Simulation summary

Q: What does r2SCAN+rVV10 give for the reaction Mg-O + NH3 → Mg-NH2 + H-O of one molecule with one Mg-O bond in amorphous MgSiO3 network (one representative 2.09 Å Mg–O bond, attacked Mg bonded to 5 O, leaving O bonded to 1 Si and 3 Mg at 91°, 95° and 104° to the bond, before the molecule arrives) (remark: a learned potential made the glass)?
A: The net charge on the attacked Mg by Bader partitioning is 1.69 e and the leaving O Bader charge is -1.65 e.

Task: estimate the r2SCAN+rVV10 result for the reaction Mg-O + HF → Mg-F + H-O of one molecule with one Mg-O bond in amorphous MgAl2O4 network (at one 2.01 Å bond picked for a low transition state, with the attacked Mg bonded to 5 O, and the leaving O to 2 Al and 1 Mg at angles of 98° and 151° to the bond, at the transition state) (remark: a learned potential made the glass; the attacked bond doesn't fully break).
Answer: net charge on the attacked Mg by Bader partitioning 1.69 e, leaving O Bader charge -1.62 e, Bader charge of the fluorine from the molecule -0.83 e and Bader charge of the transferred hydrogen 0.71 e